DFT results

compound & space group & case & method & remark & result \\
\hline
SiC (carborundum) & Pmma, no. 51 & (1 0 0) slab, 4.5 Å thick layer & DFT (PBEsol) & - & electronic DOS in a window of about ±0.2 eV centered on the Fermi energy 0.474 states/eV per atom \\
Fe2Ni3Al5 & C2/m & (010) surface, 5.9 Å film & DFT (PBE) & doubtful & electronic DOS in a window of about ±0.2 eV centered on the Fermi energy 0.856 states/eV per atom \\
Co5Ni & P2/m & (001) surface, 12.0 Å film & DFT-LDA & - & electronic DOS in a window of about ±0.2 eV centered on the Fermi energy 1.169 states/eV per atom; spin polarisation in the vicinity of the Fermi level -71.58 %; largest atomic spin magnetic moment 1.698 μ_B \\
beta-LiPb & Pm-3m & (110) surface, 7.4 Å film & DFT (PBE) & - & electronic DOS in a window of about ±0.2 eV centered on the Fermi energy 0.428 states/eV per atom \\
ZrTiSi4 & F222 & (110) surface, 8.6 Å film & DFT (PBEsol) & - & electronic DOS in a window of about ±0.2 eV centered on the Fermi energy 0.634 states/eV per atom \\
Zr$_2$Au & I4/mmm, no. 139 & (0 0 1) slab, 11.4 Å thick layer & DFT-LDA & - & electronic DOS in a window of about ±0.2 eV centered on the Fermi energy 1.323 states/eV per atom \\
HfVO4 & Cmmm & - & DFT (PBEsol) & - & electronic DOS in a window of about ±0.2 eV centered on the Fermi energy 0.577 states/eV per atom; spin polarisation in the vicinity of the Fermi level 99.99 %; largest atomic spin magnetic moment 0.811 μ_B \\
LuGa3 & Pm-3m & (111) surface, 12.2 Å film & WC & - & electronic DOS in a window of about ±0.2 eV centered on the Fermi energy 0.406 states/eV per atom \\
Heusler SnAg$_2$Li & - & (1 1 0) slab, 9.3 Å thick layer & DFT (PBEsol) & - & electronic DOS in a window of about ±0.2 eV centered on the Fermi energy 0.286 states/eV per atom \\
WNbGe$_2$Si$_2$ & Cm, no. 8 & (0 1 0) slab, 6.6 Å thick layer & r2SCAN+rVV10 & - & electronic DOS in a window of about ±0.2 eV centered on the Fermi energy 0.503 states/eV per atom \\
LaNi2Ge2 & I4/mmm & (100) surface, 6.2 Å film & DFT (PBEsol) & doubtful & electronic DOS in a window of about ±0.2 eV centered on the Fermi energy 0.722 states/eV per atom \\
Co$_2$Fe & - & (0001)-oriented film, thickness ≈ 12 Å, indexed as {111} in the underlying cubic cell, Pd substituted for the outermost Co & DFT (PBE) & doubtful & electronic DOS in a window of about ±0.2 eV centered on the Fermi energy 0.830 states/eV per atom; spin polarisation in the vicinity of the Fermi level -54.71 % \\
AlYSi & Cmcm, no. 63 & - & DFT-LDA & - & electronic DOS in a window of about ±0.2 eV centered on the Fermi energy 0.292 states/eV per atom \\
face-centered cubic gold & - & (1 1 0) slab, 22.9 Å thick layer & DFT-LDA & - & electronic DOS in a window of about ±0.2 eV centered on the Fermi energy 0.311 states/eV per atom \\
B1 lanthanum monoselenide & - & - & PW91 & - & electronic DOS in a window of about ±0.2 eV centered on the Fermi energy 0.654 states/eV per atom; mean Fermi speed 6.284 10⁵ m/s \\
full-Heusler AlFeCo$_2$ & - & - & DFT (PBE) & doubtful & electronic DOS in a window of about ±0.2 eV centered on the Fermi energy 0.271 states/eV per atom; spin polarisation in the vicinity of the Fermi level 53.46 % \\
NiCoGe$_2$ & Pmc2$_1$, no. 26 & (0 1 0) slab, 5.9 Å thick layer & DFT (PBEsol) & - & electronic DOS in a window of about ±0.2 eV centered on the Fermi energy 0.457 states/eV per atom \\
Ta$_3$B$_2$ & - & (100)-oriented film, thickness ≈ 9 Å, V substituted for the outermost Ta & DFT (PBEsol) & - & electronic DOS in a window of about ±0.2 eV centered on the Fermi energy 0.644 states/eV per atom \\
CrMoSi$_2$ & P2$_1$, no. 4 & (0 0 1) slab, 9.4 Å thick layer & DFT-LDA & - & electronic DOS in a window of about ±0.2 eV centered on the Fermi energy 0.742 states/eV per atom \\
Cu$_2$Th & P6/mmm, no. 191 & (10$\bar{1}$1) slab, 10.1 Å thick layer & optB86b-vdW & - & electronic DOS in a window of about ±0.2 eV centered on the Fermi energy 0.885 states/eV per atom \\
MnP-type platinum monosilicide & - & (0 1 0) slab, 5.4 Å thick layer & DFT-LDA & - & electronic DOS in a window of about ±0.2 eV centered on the Fermi energy 0.379 states/eV per atom \\
ZrHfAs$_2$Br$_2$ & P2/m, no. 10 & ultrathin sheet, 1L & DFT-LDA & - & electronic DOS in a window of about ±0.2 eV centered on the Fermi energy 0.227 states/eV per atom \\
MoOS & P4/nmm, no. 129 & - & DFT-LDA & - & electronic DOS in a window of about ±0.2 eV centered on the Fermi energy 0.564 states/eV per atom \\
L12 Fe$_3$Ge & - & (1 1 1) slab, 10.5 Å thick layer & DFT (r2SCAN) & - & electronic DOS in a window of about ±0.2 eV centered on the Fermi energy 0.718 states/eV per atom; spin polarisation in the vicinity of the Fermi level -26.25 %; largest atomic spin magnetic moment 2.811 μ_B \\
MnP-type NiSi & Pnma & (001) surface, 5.5 Å film & DFT (PBE) & - & electronic DOS in a window of about ±0.2 eV centered on the Fermi energy 0.577 states/eV per atom \\
NaBi & P4/mmm & (110) surface, 9.6 Å film & DFT (PBEsol) & - & electronic DOS in a window of about ±0.2 eV centered on the Fermi energy 0.439 states/eV per atom \\
InAl & P4/mmm, no. 123 & (1 0 1) slab, 5.1 Å thick layer & DFT (PBE) & - & electronic DOS in a window of about ±0.2 eV centered on the Fermi energy 0.612 states/eV per atom \\
Sn$_2$Ni$_3$Au$_2$ & C2/m, no. 12 & (0 0 1) slab, 5.0 Å thick layer & DFT (PBE) & - & electronic DOS in a window of about ±0.2 eV centered on the Fermi energy 0.654 states/eV per atom \\
AgCo & R$\bar{3}$m, no. 166 & (11$\bar{2}$0) slab, 6.8 Å thick layer & WC & - & electronic DOS in a window of about ±0.2 eV centered on the Fermi energy 1.117 states/eV per atom; spin polarisation in the vicinity of the Fermi level -72.02 %; largest atomic spin magnetic moment 1.922 μ_B \\
fluorite-type cobalt disilicide & - & (1 1 1) slab, 15.3 Å thick layer & DFT (PBE) & - & electronic DOS in a window of about ±0.2 eV centered on the Fermi energy 0.465 states/eV per atom \\
rutile vanadium(IV) oxide & - & (1 0 0) slab, 4.5 Å thick layer & DFT-LDA & - & electronic DOS in a window of about ±0.2 eV centered on the Fermi energy 0.402 states/eV per atom; spin polarisation in the vicinity of the Fermi level 95.58 %; largest atomic spin magnetic moment 1.130 μ_B \\
rock-salt vanadium(IV) carbide & - & (0 0 1) slab, 18.5 Å thick layer & DFT (PBEsol) & - & electronic DOS in a window of about ±0.2 eV centered on the Fermi energy 0.542 states/eV per atom \\